First-principles data

With r2SCAN, we obtain for Pt6LaB2 [R-3m, no. 166] a magnetic moment of 0.00 μB per atom.